First-principles data

CuNa<sub>4</sub>I<sub>5</sub> (R-3m, rhombohedral); DFT-PBEsol; harmonic average of the effective mass of holes over crystal directions 1.270 m₀
C<sub>5</sub>H<sub>11</sub>NO<sub>2</sub> (P2<sub>1</sub>/c, monoclinic), pressurized to 2 GPa; HSE06+D3(BJ) (remark: doubtful); harmonic average of the effective mass of holes over crystal directions 3.940 m₀
Zn<sub>2</sub>CdMg<sub>2</sub>Se<sub>5</sub> (I-4m2, tetragonal), ε = +3.6% along [100], all other strain components zero; DFT-PBEsol; harmonic average of the effective mass of holes over crystal directions 0.316 m₀; strain energy per atom 7.998 meV atom⁻¹; uniaxial stress (tension positive) 2.923 GPa
C<sub>16</sub>H<sub>8</sub>Se<sub>3</sub> (P2<sub>1</sub>2<sub>1</sub>2<sub>1</sub>, orthorhombic); rVV10; harmonic average of the effective mass of holes over crystal directions 3.517 m₀
Cu3VSe2Te2 (I-4m2); DFT (r2SCAN); harmonic average of the effective mass of holes over crystal directions 0.491 m₀; energy relative to the ordered Cmm2 structure 5.070 meV atom⁻¹
ZrW<sub>2</sub>S<sub>5</sub>Te (Cm, monoclinic); HLE17 (remark: doubtful); harmonic average of the effective mass of holes over crystal directions 3.269 m₀
Ga<sub>3</sub>InSe<sub>4</sub> (R3m, rhombohedral), in the InGa<sub>3</sub>S<sub>4</sub> lattice; rev-vdW-DF2; harmonic average of the effective mass of holes over crystal directions 0.301 m₀
Sc<sub>2</sub>O<sub>3</sub> (C2/m, monoclinic), [001]–[010] shear strain: +1.2%; SOGGA11; harmonic average of the effective mass of holes over crystal directions 2.715 m₀
HfBaAs<sub>2</sub>O<sub>8</sub> (P-3m1, trigonal), in the BaHfP<sub>2</sub>O<sub>8</sub> lattice; DFT (r2SCAN) (remark: doubtful: two programs disagree under PBEsol); harmonic average of the effective mass of holes over crystal directions 8.374 m₀
rhombohedral rubidium lanthanum selenide RbLaSe₂ (R3̄m, no. 166), using the RbLaS₂ cell parameters; PBEsol+D3; harmonic average of the effective mass of holes over crystal directions 0.537 m₀; Hill shear modulus 24.58 GPa; E<sub>VRH</sub> 63.87 GPa; elastic stiffness c11 88.33 GPa; elastic stiffness c12 31.77 GPa
HgSr<sub>2</sub>PAs (Cmc2<sub>1</sub>, orthorhombic); mBEEF; harmonic average of the effective mass of holes over crystal directions 0.338 m₀
AlGa<sub>2</sub>B<sub>2</sub>As<sub>5</sub> (Cm, monoclinic), (010) in-plane biaxial strain of -0.5%; DFT (r2SCAN); harmonic average of the effective mass of holes over crystal directions 0.208 m₀; strain energy per atom 0.670 meV atom⁻¹; average in-plane stress (σ<sub>xx</sub> + σ<sub>yy</sub>)/2 (tensile > 0) -1.153 GPa
PbBa<sub>2</sub>S<sub>3</sub> (P-3m1, trigonal); DFT-PBEsol (remark: doubtful); harmonic average of the effective mass of holes over crystal directions 0.813 m₀
NiBaF<sub>6</sub> (R-3m, rhombohedral), (0001) in-plane biaxial strain of +3%; DFT (LDA); harmonic average of the effective mass of holes over crystal directions 5.234 m₀; strain energy per atom 10.06 meV atom⁻¹; average in-plane stress (σ<sub>xx</sub> + σ<sub>yy</sub>)/2 (tensile > 0) 3.886 GPa
YSc3In2N6 (Amm2), -1.2% biaxial strain in the (001) plane; rSCAN; harmonic average of the effective mass of holes over crystal directions 0.670 m₀; strain energy per atom 4.247 meV atom⁻¹; average in-plane stress (σ<sub>xx</sub> + σ<sub>yy</sub>)/2 (tensile > 0) -4.509 GPa
C16H8F6O6S2 (P-1), at 1.5 GPa; r2SCAN+rVV10 (remark: doubtful); harmonic average of the effective mass of holes over crystal directions 2.494 m₀
ZrSrP<sub>2</sub>O<sub>8</sub> (P-3m1, trigonal); DFT-PBEsol; harmonic average of the effective mass of holes over crystal directions 2.198 m₀
C<sub>18</sub>H<sub>12</sub>P<sub>4</sub> (P-1, triclinic); r2SCAN+D3(BJ) (remark: doubtful); harmonic average of the effective mass of holes over crystal directions 2.716 m₀
trigonal Se (P3121), +3% uniaxial strain along [11-20]; vdW-DF2 (remark: doubtful); harmonic average of the effective mass of holes over crystal directions 0.436 m₀ [experiment: unstrained Se (trigonal, P3121): hole mass 1.4 m_e (density-of-states)]
NbTaLa<sub>2</sub>O<sub>8</sub> (C2, monoclinic); DFT (r2SCAN) (remark: doubtful); harmonic average of the effective mass of holes over crystal directions 1.949 m₀
Zn2WMoN4 (P-6m2); DFT (r2SCAN); harmonic average of the effective mass of holes over crystal directions 0.726 m₀
Pd<sub>3</sub>Ti<sub>3</sub>GeSi<sub>2</sub> (Imm2, orthorhombic); DFT (LDA); harmonic average of the effective mass of holes over crystal directions 0.909 m₀
Sr2ZrO2Se2 (I4/mmm); DFT-PBEsol; harmonic average of the effective mass of holes over crystal directions 0.376 m₀; Hill shear modulus 50.37 GPa; E<sub>VRH</sub> 124.6 GPa; elastic stiffness c11 199.8 GPa; elastic stiffness c12 78.68 GPa
MgCd<sub>4</sub>Se<sub>5</sub> (I-4, tetragonal); DFT (r2SCAN); harmonic average of the effective mass of holes over crystal directions 0.313 m₀